First-principles data

Formula, Symmetry, System, Theory, Result
TiGe(001), "Cmcm, No. 63", d_slab = 5.5 Å, PBEsol+DMFT, largest screened d-shell local moment in the paramagnetic phase 0.194 μ_B; max. instantaneous d moment 1.650 μ_B; quasiparticle mass renormalization 1.211
NaBa3Ru2O9, "P-3m1, No. 164", -, PBEsol+DMFT, largest screened d-shell local moment in the paramagnetic phase 1.432 μ_B; max. instantaneous d moment 2.124 μ_B
Fe2Pd8Pt, "C2/m, No. 12", -, PBEsol+DMFT, largest screened d-shell local moment in the paramagnetic phase 3.031 μ_B; max. instantaneous d moment 3.134 μ_B
Mn2CoNi5, "P4/mmm, No. 123", "silver-on-manganese substitution (Ag_Mn) (next to 12 Ni), 1-in-8 replacement", PBEsol+DMFT, largest screened d-shell local moment in the paramagnetic phase 3.505 μ_B; max. instantaneous d moment 3.668 μ_B
Cs2KMoBrCl5, I4mm, -, PBEsol+DMFT, largest screened d-shell local moment in the paramagnetic phase 2.828 μ_B; max. instantaneous d moment 3.014 μ_B
Mg14YMn, "P-6m2, No. 187", "neutral yttrium on the magnesium site (Y_Mg) (next to 10 Mg, 1 Mn and 1 Y), 32 atoms per supercell", PBEsol+DMFT, largest screened d-shell local moment in the paramagnetic phase 3.608 μ_B; max. instantaneous d moment 3.692 μ_B
Zr2Ir2CoNiAl2, "P-4m2, No. 115", -, PBEsol+DMFT, largest screened d-shell local moment in the paramagnetic phase 0.796 μ_B; max. instantaneous d moment 1.554 μ_B
FePtCu, Imm2, "(010) surface, 9.1 Å film", PBEsol+DMFT, largest screened d-shell local moment in the paramagnetic phase 2.890 μ_B; max. instantaneous d moment 2.986 μ_B
LaCrFeP2, "I-4m2, No. 119", "copper-on-iron substitution (Cu_Fe), 1-in-5 replacement", PBEsol+DMFT, largest screened d-shell local moment in the paramagnetic phase 1.598 μ_B; max. instantaneous d moment 2.497 μ_B
Ag2MoO4, "Fd-3m, No. 227", -, PBEsol+DMFT, largest screened d-shell local moment in the paramagnetic phase 0.063 μ_B; max. instantaneous d moment 1.568 μ_B
NiAs-type IrSn, -, "cobalt-on-tin substitution (Co_Sn), Co doping level: 16.7%", PBEsol+DMFT, largest screened d-shell local moment in the paramagnetic phase 1.817 μ_B; max. instantaneous d moment 2.034 μ_B
juangodoyite Na2CuC2O6, -, "mercury-on-sodium substitution (Hg_Na), 1-in-8 replacement", PBEsol+DMFT, largest screened d-shell local moment in the paramagnetic phase 0.877 μ_B; max. instantaneous d moment 0.953 μ_B
PdPt3Si4, "Pm, No. 6", -, PBEsol+DMFT, largest screened d-shell local moment in the paramagnetic phase 0.011 μ_B; max. instantaneous d moment 0.775 μ_B; quasiparticle mass renormalization 1.003
CoCuAl3, "R3m, No. 160", "gallium-on-aluminum substitution (Ga_Al) (next to 3 Co), 1-in-21 replacement", PBEsol+DMFT, largest screened d-shell local moment in the paramagnetic phase 0.466 μ_B; max. instantaneous d moment 1.473 μ_B
Hf2TiS2Se4, P-3m1, "V substituting for Hf, 1 in 8", PBEsol+DMFT, largest screened d-shell local moment in the paramagnetic phase 1.321 μ_B; max. instantaneous d moment 2.086 μ_B
MnRuCoGa(110), "F-43m, No. 216", d_slab = 6.1 Å, PBEsol+DMFT, largest screened d-shell local moment in the paramagnetic phase 3.665 μ_B; max. instantaneous d moment 3.811 μ_B